Computed values

[rev-vdW-DF2 on r2SCAN+rVV10 geometries] amorphous Ta2O5, one triplet O2 molecule (remark: not checked against measurements; a learned potential made the glass; the search can miss sites where the gas takes an electron or reacts): E_sol (most stable site, vs. free gas, < 0 if bound, median of 5 cells) = 0.10 eV
[r2SCAN ΔSCF] monoclinic zirconia in #14, substitutional Ta impurity at the Zr site neighboring a substitutional Sr impurity at the Zr site, charge -1, atom: O with 1 Ta at 1.95 Å, 1 Zr at 2.00 Å and 1 Sr at 2.29 Å, 2.0 Å from the defect (remark: such values missed their lab check): oxygen 1s core-electron binding energy minus its value at the same site in the defect-free lattice = -0.17 eV, O 1s binding energy minus its site-averaged value in the defect-free lattice = -0.39 eV, O 1s initial-state CLS vs. the equivalent site in defect-free bulk = -0.22 eV, final-state term of the O 1s CLS (referenced to the equivalent site in the defect-free bulk) = 0.05 eV
[r2SCAN + one-dimensional multiphonon theory with HSE06 coupling] periclase (magnesium oxide), O monovacancy, M_tot = 0 μ_B at q = +2, M_tot = 1 μ_B at q = +1 (remark: other routes probably dominate; such values missed their lab check badly, and real capture can be far faster): direct multiphonon electron capture cross-section at 300 K, charge state +2 = 3.1e-23 cm², direct NMP hole capture cross section, 300 K, charge state +1 = 5.4e-22 cm²
[r2SCAN] V_Si near the Si2N2O/Si(001) interface, 0.9 Å into the Si from interface 2, at a site bonded to 1 N + 1 O + 2 Si (remark: one site in one model; one charge is only metastable; its rebonding leaves an atom further out short of a bond; the same calculation in HSE06 missed its lab check): E(+2/+1) − E_V, with E_V of Si = -0.39 eV
[ωB97X-D3(BJ)] gaseous Si(NHNH2)(OCH3)3: net dipole moment = 0.95 D
[PBEsol on HSE06 geometries] alpha-alumina in #167, substitutional Si impurity at the Al site neighboring a substitutional Mg impurity at the Al site, charge state -1, total spin 1/2, approximate point group C1 (remark: this charge is never the stable one): integrated spin density summed over all Al sites = 0.06 electrons, integrated spin density summed over all Mg sites = 0.00 electrons, integrated spin density summed over all O sites = 0.48 electrons, integrated spin density summed over all Si sites = 0.46 electrons
[rev-vdW-DF2] CH2NH2(ads) → CHNH2(ads) + H(ads) on Al-terminated Ni2Al3(10-11) (remark: not checked against measurements): reaction energy relative to isolated adsorbed species, without coadsorbate interactions = 0.39 eV
[r2SCAN-D4/SMD//B3LYP-D4] aqueous oxidation of the Si-H bond of Si(OH)-H on an edge of a ten-atom cage cut from silicon and capped with H, as on a (100) face (a cluster model of silicon) by peracetic acid with HF, 3 additional explicit water molecules, 1 M preassociated etchant, stepwise oxidation (remark: this method missed its lab check): largest free energy barrier at 25 °C measured from the reactants or any preceding minimum = 54.7 kJ mol⁻¹, log₁₀(k_TST/s⁻¹) per bond (25 °C, [preassociated etchant] = 1 M) = 3.2